r²SCAN predicts that Zn2NiCuSi in P2/m has a mass per unit volume of 7.036 g/cm^3, a mean NN distance of 2.397 Å, a lattice parameter a of 5.048 Å, a cell length b of 3.901 Å, a cell length c of 6.737 Å and a β (conventional cell) of 90.19 deg.

r²SCAN predicts that PdMgO3 in R-3 has a mass per unit volume of 5.649 g/cm^3, a mean NN distance of 1.997 Å, a lattice parameter a of 5.135 Å, a cell length c of 13.80 Å and a mean nearest-neighbour (NN) distance of palladium for a coordination number of 6 of 2.010 Å.

r²SCAN gives ordered SrSnZn0.5Cd0.5Sb2 in Cm a mass per unit volume of 5.835 g/cm^3, a mean NN distance of 2.965 Å, a lattice parameter a of 17.46 Å, a cell length b of 4.789 Å, a cell length c of 7.335 Å and a β (conventional cell) of 90.80 deg.

HSE06 gives Ag2SrTeS in Cmcm a mass per unit volume of 5.864 g/cm^3, a mean NN distance of 2.803 Å, a lattice parameter a of 6.711 Å, a cell length b of 14.16 Å, a cell length c of 5.520 Å and a mean nearest-neighbour (NN) distance of tellurium for a coordination number of 4 of 2.933 Å.

r²SCAN predicts that Nb4Rh4As3P in Pm has a mass per unit volume of 9.508 g/cm^3, a mean NN distance of 2.468 Å, a lattice parameter a of 6.441 Å, a cell length b of 3.840 Å, a cell length c of 7.337 Å and a β (conventional cell) of 90.03 deg.

HSE06 predicts that AuAgN2O6 in P2 has a mass per unit volume of 4.804 g/cm^3, a mean NN distance of 1.459 Å, a lattice parameter a of 4.177 Å, a cell length b of 4.965 Å, a cell length c of 7.174 Å and a β (conventional cell) of 94.79 deg.

rev-vdW-DF2 gives Ga6S6Te2Se in C2/m a mass per unit volume of 4.955 g/cm^3, a mean NN distance of 2.476 Å, a lattice parameter a of 6.314 Å, a cell length b of 10.93 Å, a cell length c of 9.408 Å and a β (conventional cell) of 102.8 deg.

r²SCAN gives WTiO4 in C2/m a mass per unit volume of 6.631 g/cm^3, a mean NN distance of 1.890 Å, a lattice parameter a of 12.44 Å, a cell length b of 3.944 Å, a cell length c of 6.417 Å and a β (conventional cell) of 109.8 deg.